When the aqueous-phase attack of the NH₂O⁻ ion that cleaves the Si–N bond of SiF₃-NHSiH₃ (a cluster representing silicon nitride) (plus 3 explicit H2O, etchant conc. 1 M, proceeding associatively) is calculated with LC-ωPBE-D3(BJ)/SMD//B3LYP-D4 (remark: this method missed its lab check; the change with temperature is unreliable; ωB97M-V's Si-N barriers are far below those from measured etch rates), the decadic logarithm of the Eyring–Polanyi rate per bond in s⁻¹ at 80 °C with etchant at 1 mol dm⁻³ is 6.8.
When interstitial Mg in zinc-blende GaAs [F-43m] is calculated with r2SCAN, the Bader charge on Mg for defect charge state q = +2 is 1.64 e.
When Si–C bond cleavage in the SiC or SiCO cluster model Si(OH)₃-CH₂CH₂SiH₃ by HF in aqueous solution (3 further explicit waters, etchant at 1 mol/L, a second alternative to the lowest path found, dissociative path) is calculated with ωB97M-V/SMD//B3LYP-D4 (remark: this method missed its lab check), the largest free energy barrier at 25 °C measured from the reactants or any preceding minimum is 181.0 kJ mol⁻¹.
When a Zn atom (bonded to 5 O at 2.01 to 2.13 Å) in low-density a-InGaZnO₄ (ρ = 5.24 g/cm³) (undefected host, quenched structure no. 4) is calculated with r2SCAN (remark: such values missed their lab check; a learned potential made the glass), the ⁶⁷Zn C_Q is 22.3 MHz and the asymmetry η_Q of the quadrupole coupling tensor is 0.55.
We ran r²SCAN on r²SCAN+rVV10 geometries on a Si atom (bonded to O and 3 C) of intact adsorbed SiMe3(OH) on bare (0001)-oriented ruthenium surface (adsorbed at a surface density of 0.99 × 10¹⁴ per cm²) and found that its Bader atomic charge q(Si) in the electronic ground state is 2.89 e.
We ran r2SCAN on a Mg–C defect pair (Mg_Si–C_Si) in alpha-quartz SiO₂ (charge -1, C1 symmetry, local vibrational mode: the 2nd highest of 2) (remark: its lab check passed, but had no case like this) and found that its harmonic wavenumber is 1344 cm-1 and its harmonic LVM frequency (defect carbon as ¹³C instead of ¹²C) is 1312 cm-1.
We ran ωB97M-V//ωB97X-D3(BJ) on gaseous AlMe(NHtBu) (name: (tert-butylamido)(methyl)aluminium) (remark: not checked against measurements) and found that its vertical ionisation energy (VIE) is 6.86 eV, its adiabatic ionization energy (AIE) is 5.68 eV, its electron affinity at the fixed neutral geometry is 0.68 eV, its EA_ad is 1.06 eV and its first VDE of the corresponding monoanion is 1.30 eV.
When 2L InSe in the parallel AbbA BccB structure (layers pressed together at 1 GPa, registry given from bottom to top, anions as capital letters) is calculated with rev-vdW-DF2 (remark: not checked against measurements), the out-of-plane potential difference (top minus bottom, in vacuum) is -11.9 mV, the wavenumber of the rigid-layer shear mode is 16.4 cm-1, the rigid-layer breathing mode frequency is 29.2 cm-1 and the mean on-site electrostatic potential of the top layer with respect to that of the bottom layer is -12.9 mV.
We ran r²SCAN+rVV10 on r²SCAN geometries on an isolated La atom dissolved in a-SiOₓ of composition x = 1.5 (charge state 0, averaged over the lowest-energy site in each cell) (remark: not checked against measurements; the glass is a bond-switching model) and found that its solution energy with respect to elemental bulk La is -0.22 eV and its insertion energy relative to an isolated La atom is -4.44 eV.
We ran rev-vdW-DF2 on the reaction Ti(CH2)(CH3)* → Ti(CH3)* + CH2* on Si-terminated C49-TiSi2(021) (axes a < c < b) (remark: this method puts whole depositions too far uphill) and found that its surface reaction energy ΔE, each adsorbate in its own cell is 0.02 eV.
When the reaction HF(g) → HF(surface, split or whole) on initially bare InP(110), after adsorbing 2.0 HF per nm² (1.47 nm² cell) is calculated with r²SCAN+rVV10 (remark: this method missed its lab check on metals; a rebuilt layer, which a real surface needn't reach), the cumulative average reaction energy up to this coverage, starting from zero is -1.19 eV and the mean energy change of the reaction on going from 0.7 nm⁻² to this coverage is -1.31 eV.
When SiHMe3 adsorbed on TiN(111), with a full layer of O in the places of the next N, and H on one O in three (1.08 intact molecules per nm²) is calculated with vdW-DF2 (remark: not checked against measurements; an idealized termination), the adsorption energy, defined as E(adsorbate/surface) − E(surface) − E(free adsorbate) is -0.47 eV.
When an In atom (bonded to 5 O and 1 H; to 6 O without the defect; 2.03 Å from the defect) at interstitial H (charge -1; as H on metal; nearest metals In at 2.0 Å, In at 2.0 Å, In at 2.8 Å, In at 2.9 Å and In at 3.0 Å) in a-In–Ga–Zn–O with cation ratio In:Ga:Zn = 3:1:1 is calculated with r2SCAN (remark: such values missed their lab check, which had only other elements; a learned potential made the glass; usually not the lowest form at this charge; includes a lasting rearrangement of the glass), the ¹¹⁵In quadrupolar coupling constant C_Q is -167 MHz and the asymmetry η_Q of the quadrupole coupling tensor is 0.69.
When atomic Cl adsorbed on Al-terminated θ-CuAl2(001) precovered with 5.5 Cl per nm² (periodic surface cell of 1.46 square nanometres) is calculated with rev-vdW-DF2 (remark: this method missed its lab check on clean surfaces), the energy of adsorption (negative = exothermic) is -3.43 eV and the change in E_ads with respect to the pristine surface (positive = less strongly bound) is 0.47 eV.
We ran HSE06 on r²SCAN+rVV10 geometries on HfO₂ in the orthorhombic Pbcn structure with 9.38% Ce substitution on the cation sublattice (cell and ions relaxed to zero stress, single Hf₂₉Ce₃O₆₄ SQS cell) (remark: not checked against measurements) and found that its theoretical band gap E_g (counting any defect levels) is 4.07 eV.
When ZnO in the NaCl (B1) structure containing 4.17% lithium and 4.17% gallium on the metal sites (cell and ions relaxed to zero stress, single Zn₄₄Li₂Ga₂O₄₈ SQS cell) is calculated with HSE06 on r²SCAN+rVV10 geometries (remark: not checked against measurements), the VBM relative to wurtzite, aligned at the anions is -0.04 eV and the E_CBM − E_CBM(wurtzite), aligned at the anions is 0.27 eV.
When rock salt Zn0.67Mg0.33O with uncompensated vacancies on 6.25% of the O sites (stress-free, one quasi-random Zn32Mg16O45 cell) is calculated with r²SCAN+rVV10 (remark: this method missed its lab check), the total energy relative to the wurtzite structure is 53.2 meV per formula unit.
When the sulfur–vanadium neutral-atom pair in isolation (lowest-energy state found, ratio of the interatomic potential to the unscreened nuclear repulsion) is calculated with scalar-relativistic r²SCAN (remark: not checked against measurements), the interatomic screening function at 0.2 Å separation is 0.270, the interatomic screening function at 0.25 Å separation is 0.217, the interatomic screening function at 0.3 Å separation is 0.172, the interatomic screening function at 0.35 Å separation is 0.137, the interatomic screening function at 0.4 Å separation is 0.110 and the interatomic screening function at 0.45 Å separation is 0.0903.
We ran r²SCAN-D4//PBE0-D3(BJ) on the gas-phase reaction IrCp(CO)(CNMe) → IrCp(CO) + CNMe (CNMe: methyl isocyanide) (remark: not checked against measurements; a ground state's spin is unsure) and found that its bond dissociation energy at 298 K (as an enthalpy) is 295.5 kJ mol⁻¹.
When TiO₂ (structure type: anatase) ((001) thin film, +0.5% in-plane biaxial strain, I41/amd, ideal anatase cell setting with a ≤ b) is calculated with LDA (remark: the same calculation in PBEsol on the r2SCAN+rVV10 structure missed its lab check), the optical dielectric constant along the a axis is 6.91, the high-frequency dielectric constant along b is 6.91 and the optical dielectric constant along the c axis is 6.32.
When gaseous Si(NH2)(OMe)3⁺ (doublet, cation of: aminotrimethoxysilane) is calculated with ωB97X-D3(BJ), the largest O–Si–O bond angle is 120 degrees.
When Cl-substituted In₂O₃ (Ia-3, 2.08% of O atoms replaced, dopant density 9.5×10²⁰ cm⁻³) (regularly spaced neutral dopants, constrained to the pristine r2SCAN cell, no SO coupling) is calculated with LAK on r²SCAN geometries (remark: the same calculation in HSE06 missed its lab check), the theoretical Δ(E_C − E_V) on doping for the host-like band edges is 0.033 eV.
We ran scalar-relativistic r²SCAN on the rubidium–tantalum neutral-atom pair in isolation (lowest-energy state found, ratio of the interatomic potential to the unscreened nuclear repulsion) (remark: not checked against measurements) and found that its interatomic screening function at 0.35 Å separation is 0.0826, its interatomic screening function at 0.4 Å separation is 0.0646, its interatomic screening function at 0.45 Å separation is 0.0513, its interatomic screening function at 0.5 Å separation is 0.0408, its interatomic screening function at 0.6 Å separation is 0.0256 and its interatomic screening function at 0.7 Å separation is 0.0168.
When HF-assisted hydrolysis of the Si–N bond in the silicon nitride cluster model Si(NHSiH₃)₂(OH)-NHSiH₃ in aqueous solution (plus 3 explicit H2O, etchant conc. 1 M, proceeding associatively) is calculated with LC-ωPBE-D3(BJ)/SMD//B3LYP-D4 (remark: this method missed its lab check; in ωB97M-V/SMD it lies below a neighboring minimum, so is no barrier from that side), the ΔG(TS2, Si–N cleavage + H transfer) vs. separated reactants at 25 °C is 46.2 kJ mol⁻¹.
When the aqueous conversion of [TeCl3(OH)(H2O)] (distorted square pyramidal, singlet) to [TeCl3(OH)(H2O)2] (octahedral, singlet) (balanced with H2O(l)) is calculated with LC-ωPBE-D3(BJ)/SMD//B3LYP-D4 with no outer waters (remark: not checked against measurements), the standard Gibbs energy change at 25 °C is 14.4 kJ mol⁻¹.
We ran PBEsol on aluminum-doped TiO₂ anatase with interstitial hydrogen (1 Al in place of Ti and 1 H_int in 8 formula units) (lowest-energy configuration in the search, zero-stress geometry, symmetry P1, a ≤ b along the parent anatase axes, single-domain crystal at constant strain, 0 K) (remark: the same calculation in r2SCAN+rVV10 missed its lab check) and found that its ⟨ε_s⟩ is 43.6, its static dielectric constant along a is 49.8, its static dielectric constant along b is 55.9 and its static k value in the c direction is 25.0.
We ran r²SCAN+rVV10 on HF-adsorbed a-HfO₂ (15.1 HF/nm², initially bare surface) (in-plane supercell area: 1.20 nm2) (remark: a rebuilt layer, which a real surface needn't reach; from a provisional projection; one patch of a glass that a learned potential made) and found that its mean pre-modification ICOHP of the unbroken back bonds to Hf for a lifted surface O atom that binds 2 added H is -3.33 eV and its ICOHP_avg of retained O–Hf back bonds following the modification step (lifted surface O coordinated by 2 introduced H) is -3.97 eV.
We ran r2SCAN on an In atom (bonded to 6 O and 1 H; to 6 O without the defect; 2.00 Å from the defect) at interstitial H (charge -1; as H on metal; nearest metals In at 1.7 Å, In at 2.0 Å, Ga at 2.6 Å, Ga at 2.7 Å and Ga at 3.5 Å) in a-In–Ga–Zn–O with cation ratio In:Ga:Zn = 3:2:1 (remark: such values missed their lab check, which had only other elements; a learned potential made the glass; usually not the lowest form at this charge) and found that its ¹¹⁵In quadrupolar coupling constant C_Q is 165 MHz and its asymmetry η_Q of the quadrupole coupling tensor is 0.30.
We ran ωB97X-D3(BJ) on gaseous W(SiH3)2Cp2 and found that its net dipole moment is 5.70 D.
When N₂ substituting for S in freestanding monolayer 2H-WS₂ is calculated with rev-vdW-DF2 (remark: the same atoms are lower as another defect; a lower bound, as the guest's own compounds aren't counted; not checked against measurements), the energy of formation when neutral, tungsten-rich, taking nitrogen from N₂ gas is 2.17 eV and the energy of formation when neutral, sulfur-rich, taking nitrogen from N₂ gas is 3.41 eV.
When single Cd adatom on a free-standing h-BN monolayer containing a single N vacancy (adsorbed from above, 71-atom sheet supercell) is calculated with r²SCAN+rVV10, the HOMO level, with the atom-side vacuum level as zero is -3.87 eV and the energy of the lowest unoccupied state referenced to the atom-side vacuum level is -2.66 eV.
When the transformation of HCl plus InCl₂(SbH₂)(H₂O) into InCl₃(H₂O) plus SbH₃ under aqueous conditions (undissociated species, c = 1 mol/L, pure H2O as implicit solvent only) is calculated with LC-ωPBE-D3(BJ)/SMD//B3LYP-D4 (remark: checked against only a few measurements), the free-energy change ΔG from reactants to products at 25 °C is -20.3 kJ mol⁻¹.